{"compound": "TiMo₃C₂N₂", "space_group": "No. 156", "system": "neutral vacancy on the molybdenum sublattice (VMo) (site 3 of 3), 32-atom cell, chemical potentials of the pure elements", "method": "PET-OMat-S (machine-learned potential)", "energy of formation [eV]": 3.24}
{"compound": "ScZn₂", "space_group": "No. 194", "method": "HISS", "mean density of states in a window of roughly ±0.4 eV centred on E_F [states/eV per atom]": 0.499}
{"compound": "Pt₅Ge₂", "space_group": "No. 15", "system": "(100) facet, t_film = 10.7 Å", "method": "HISS", "remark": "doubtful: it includes the strain energy of another functional's geometry", "surface formation energy [J m⁻²]": 1.13}
{"compound": "KCuO₂", "system": "(100)-cut slab, roughly 9 Å in thickness, outermost K sites occupied by Cs", "method": "HISS", "theoretical E_g [eV]": 3.48}
{"compound": "TiWB₂", "space_group": "No. 38", "system": "neutral tungsten on the titanium site (WTi), 28-atom cell, chemical potentials of the pure elements", "method": "r2SCAN+SOC", "energy of formation [eV]": 1.49}
{"compound": "zinc-blende AlAs", "method": "HSE06@PBE", "theoretical E_g [eV]": 2.09, "measured": "band gap = 2.17 eV (298 K)"}
{"compound": "Hf₃RhCo₂", "space_group": "No. 65", "system": "(010) facet, t_film = 13.4 Å", "method": "SG4", "workfunction [eV]": 3.78}
{"compound": "La₅AlSe₈", "space_group": "No. 82", "system": "neutral vacancy on the selenium sublattice (VSe) (site 2 of 2), 28-atom cell, chemical potentials of the pure elements", "method": "DFT (PBEsol)", "energy of formation [eV]": 3.73}
{"compound": "Au₃Cu", "space_group": "No. 194", "system": "(101̄1) facet, t_film = 10.1 Å", "method": "HSE06 hybrid DFT", "mean density of states in a window of roughly ±0.2 eV centred on E_F [states/eV per atom]": 0.210}
{"compound": "SrSn₂Te₃", "space_group": "No. 26", "system": "(110) facet, t_film = 4.0 Å", "method": "DFT (PBEsol)", "E_vac − E_CBM [eV]": 3.79}
{"compound": "ordered InP₀.₂₅As₀.₇₅", "space_group": "No. 31", "system": "(100) facet, t_film = 8.5 Å", "method": "DFT (PBEsol)", "theoretical E_g [eV]": 0.94}
{"compound": "ordered Hf₀.₇₅Ti₀.₂₅P", "space_group": "No. 156", "method": "r2SCAN meta-GGA", "mean density of states in a window of roughly ±0.2 eV centred on E_F [states/eV per atom]": 0.291}
{"compound": "PtTe₂", "space_group": "No. 62", "method": "DFT (PBEsol)", "lattice parameter a [Å]": 13.91, "b-axis length [Å]": 4.058, "c [Å]": 5.219, "ρ_calc [g/cm^3]": 10.15, "nearest-neighbor distance averaged over all atoms [Å]": 2.683, "mean interatomic distance between tellurium and its 3 nearest neighbouring atoms [Å]": 2.704, "measured": "PtTe2 (CdI2 type, P-3m1): density = 9.8 g/cm³ (single crystal, slightly Pt-deficient, trace S, hydrostatic weighing)"}
{"compound": "TiMnCoGe", "space_group": "No. 216", "method": "SevenNet-0 (machine-learned potential)", "enthalpy of formation [eV/atom]": -0.44}
{"compound": "Co₃In₂O₈", "space_group": "No. 12", "method": "PET-OMat-S (machine-learned potential)", "mean atomic volume [Å³ per atom]": 10.7}
{"compound": "antifluorite Li₂O", "system": "(110) facet, t_film = 11.3 Å", "method": "r2SCAN meta-GGA", "E_vac − E_VBM [eV]": 5.10}
{"compound": "CoAg₃Cu₂", "space_group": "No. 12", "system": "(100) facet, t_film = 12.3 Å", "method": "r2SCAN meta-GGA", "theoretical E_g [eV]": 0.00}
{"compound": "ordered Cd₀.₆Zn₀.₄S₀.₆Te₀.₄", "space_group": "No. 8", "method": "PET-OMat-S (machine-learned potential)", "enthalpy of formation [eV/atom]": -0.58}
{"compound": "GeSi₂", "space_group": "No. 11", "system": "(100) facet, slab thickness 11.0 Å, H-passivated", "method": "TASK", "E_vac − E_VBM [eV]": 4.96}
{"compound": "RaAs3", "space_group": "C2/m", "system": "Rb substituting for Ra, 1 in 8", "method": "r2SCAN meta-GGA", "mean density of states in a window of roughly ±0.4 eV centred on E_F [states/eV per atom]": 0.123}
{"compound": "RbAg₃Te₂", "space_group": "No. 12", "system": "(110) facet, t_film = 13.0 Å", "method": "HISS+SOC", "E_vac − E_VBM [eV]": 4.48}
{"compound": "Ba₆Mg₅Ag", "space_group": "No. 65", "system": "(100) facet, t_film = 9.0 Å", "method": "r2SCAN+SOC", "mean density of states in a window of roughly ±0.2 eV centred on E_F [states/eV per atom]": 1.088}
{"compound": "SrCO3", "space_group": "P21/m", "system": "(010) surface, 10.1 Å film", "method": "TPSS", "E_vac − E_CBM [eV]": 1.65}
{"compound": "Ba₂Pd₆CuP", "space_group": "No. 166", "system": "(101̄0) facet, t_film = 7.8 Å", "method": "DFT (PBEsol)", "mean density of states in a window of roughly ±0.2 eV centred on E_F [states/eV per atom]": 0.500}
{"compound": "Cu3Si2", "space_group": "R-3m", "method": "PET-OMat-S (machine-learned potential)", "bulk modulus B [GPa]": 124}
{"compound": "BaCu₄As₂", "space_group": "No. 166", "method": "rev-vdW-DF2", "mean density of states in a window of roughly ±0.4 eV centred on E_F [states/eV per atom]": 0.284}
{"compound": "ordered Cs₀.₅Rb₀.₅Cd₀.₅Hg₀.₅Sb", "space_group": "No. 156", "system": "neutral vacancy on the rubidium sublattice (VRb), cell size N_atoms = 24", "method": "r2SCAN meta-GGA", "theoretical energy gap between occupied and unoccupied states [eV]": 0.000}
{"compound": "Au₂AgZn", "space_group": "No. 166", "system": "(101̄0) facet, t_film = 8.4 Å", "method": "r2SCAN+SOC", "remark": "doubtful: the cells may differ in a second way, such as a distortion that only some of them made, so their differences needn't come from the stated change", "workfunction [eV]": 4.60}
{"compound": "PdSe₂", "system": "(112̄0)-cut slab, thickness ≈ 8 Å", "method": "HSE06 hybrid DFT", "mean density of states in a window of roughly ±0.2 eV centred on E_F [states/eV per atom]": 0.345}
{"compound": "Mn₆FeGaN₂", "space_group": "No. 225", "system": "neutral vacancy on the gallium sublattice (VGa), cell size N_atoms = 40", "method": "HSE06 hybrid DFT", "total spin magnetic moment of the cell [μ_B]": 99.98, "highest spin moment of any atom [μ_B]": 3.539}
{"compound": "YCu4Ga6", "space_group": "P-6m2", "method": "HSE06 hybrid DFT", "bulk modulus B [GPa]": 92}
{"compound": "K₂HgTe₂", "space_group": "No. 12", "system": "(010) facet, t_film = 7.0 Å", "method": "HISS", "theoretical minimum direct band gap [eV]": 2.953}